r²SCAN predicts that fluorine at an interstitial site next to carbon-site fluorine in 4H-silicon carbide (4H polytype, charge 0, on the C site with 4 Si at 1.89 Å, atom: F with 2 Si at 1.76 to 1.82 Å and 1 F at 2.04 Å, part of the defect) has a QTAIM atomic charge of F in the ground state of -0.97 e.
r²SCAN on r²SCAN+rVV10 geometries predicts that an F atom (bonded to Si of the surface; one of 2 alike) of reacted XeF2 (split into Xe (with no bond to the surface) and 2 × F (on Si)) on H–Si(110) (one Si–H bond per top-layer atom) (surface coverage 0.80 nm⁻²) (remark: other products may be lower) has a Q_Bader of F (ground state) of -0.86 e, a final-state Bader charge of F, including the core-hole charge of -0.06 e and a Bader electron gain ΔN of the adsorbate in response to core ionization (overestimates the transferred charge) of 0.20.